When Ag2BiAsTe4 (P2/m) is calculated with r2SCAN+rVV10, the mean atomic volume is 27.2 Å3/atom.
When NpNaRb2F6 (P-1) is calculated with DFT-r2SCAN, the shortest Na–F distance is 2.28 Å, the shortest Np–F distance is 2.30 Å and the shortest Rb–F distance is 2.86 Å.
We ran DFT-r2SCAN on InCuLiF6 (P42nm) and found that its m_e* (∥ ab) is 35 m0.
When CuCaGe2 (Cmcm) is calculated with DFT-r2SCAN, the free-carrier plasma energy without interband screening is 4.98 eV, the lowest bare plasma energy over all polarisations is 1.96 eV, the lowest plasmon energy is 14.90 eV, the solar absorptance at zero transmittance is 43 %, the daylight transmission at 10 nm thickness is 35 % and the width of the hyperbolic region is 0.00 eV.